DFT results

MS0 run on hexagonal In3ZnAg3 (P6_3/mmc, No. 194) finished: average DOS within approximately ±0.4 eV of the Fermi level = 0.310 states/eV per atom